compound & space group & method & result \\
\hline
orthorhombic Ti$_2$IrZn & Cmcm & DFT-r2SCAN & 3d orbital population per Ti atom (occupied states) 3.0; mean energy of the filled titanium 3d states measured from the Fermi level -2.43 eV; 5d orbital population per Ir atom (occupied states) 8.0; mean energy of the filled iridium 5d states measured from the Fermi level -3.94 eV; 3d orbital population per Zn atom (occupied states) 9.9; mean energy of the filled zinc 3d states measured from the Fermi level -7.91 eV \\
rhombohedral Na$_2$NpI$_6$ & R$\bar{3}$ & r2SCAN+rVV10 & effective mass of electrons in the (001) plane 23 mₑ; m$_e$* along c 8.2 mₑ \\